Calculations on a (101) thin film of ZrRh₅Al₄ (slab thickness of about 9 Å, surface indexed in the ordered cell) with HSEsol yield a density of states N(E) averaged over approximately EF ± 0.2 eV of 0.300 states/eV per atom. Calculations on yttrium at the lanthanum position (Y(La)) in LaScC [Pmmn] (substitution level 1/12) with AM05 (remark: doubtful: it includes the strain energy of another functional's geometry) yield a ΔE_sub of -0.19 eV. Calculations on a neutral platinum interstitial (Ptᵢ) in Pt₂PdF₉ [P321] (36-atom host supercell) with HSE (remark: doubtful: the run may have ended in a false, metastable or unconverged electronic or spin state) yield a density of states N(E) averaged over approximately EF ± 0.4 eV of 0.126 states/eV per atom. With r²SCAN, we obtain for a neutral Al interstitial in YGa4Al [Pmma] (48-atom cell) a density of states N(E) averaged over approximately EF ± 0.4 eV of 0.333 states/eV per atom. With BEEF-vdW, we obtain for a neutral copper-on-indium antisite defect (Cu(In)) in ScCu₉In₂ [C2/m] (36-atom host supercell) a density of states N(E) averaged over approximately EF ± 0.4 eV of 0.474 states/eV per atom. Calculations on LaMoO4 [I41/amd] with AM05 yield a total magnetic moment per atom of 0.16 μB per atom. Calculations on the (10-10) surface of Zr2Ge [P-62m] (12.8 Å film) with r²SCAN yield a surface energy per unit area of 1.96 J/m2. With r²SCAN, we obtain for tellurium at the tantalum position (Te(Ta)) in β-TaNO (6.25% Te substitution) an a of 4.988 angstrom, a b lattice parameter of 5.045 angstrom, a c lattice constant of 5.199 angstrom, an average of the 7 shortest interatomic distances from the doping site of 2.135 angstrom and a per-atom volume change ΔV/V0 of 0.817 %. Calculations on Ni₁₂AlAgCu₂ [P-1] with r2SCAN+rVV10 (remark: doubtful: it includes the strain energy of another functional's geometry) yield a ΔH_mix relative to Ni₆AgCu (C2/m) and Ni₆AlCu (C2/m) of 3.742 meV/atom. With r²SCAN, we obtain for a (11-20) slab of Au₃Ag₃In₂ [P3m1] (d_slab = 4.4 Å) (remark: doubtful) a density of states N(E) averaged over approximately EF ± 0.2 eV of 0.388 states/eV per atom. With GGA-PBEsol, we obtain for BaCuAgO₂ [C2/c] a ΔH_mix relative to BaAg₂O₂ (I41/amd) and BaCu₂O₂ (I41/amd) of -10.26 meV/atom. Calculations on Sr₃Mg₃CdLa [I4mm] with r²SCAN yield a V/N of 34.5 Å3/atom. Calculations on a neutral missing hydrogen atom (V(H)) in Ni₂H [P-3m1] (27-atom supercell, Ni-rich conditions) with OFR2 (remark: doubtful: it includes the strain energy of another functional's geometry) yield a formation energy of 0.26 eV. With HSE, we obtain for the (010) surface of fergusonite LuNbO4 [C2/c] (10.8 Å film) a surface energy per unit area of 1.23 J/m2. With HSE06+D3(BJ), we obtain for antimony at the tellurium position (Sb(Te)) in Mg₂TeCl₂ [R-3m] (substitution level 1/7) (remark: doubtful: a missing or small moment may come from starting with too little spin, or none) a calculated maximum gap around the Fermi energy of 1.405 eV, a total spin moment per cell of 0.000 μ_B and a maximum local spin moment of 0.000 μ_B. Calculations on a neutral aluminum-on-silicon antisite defect (Al(Si)) in La₃PdAl₃Si₂ [P31m] (27-atom host supercell) with HISS yield a density of states N(E) averaged over approximately EF ± 0.4 eV of 0.357 states/eV per atom.